First-principles data

With DFT (PBE), we obtain for LaNiAl in P-62m a ΔHf of -0.52 eV/atom.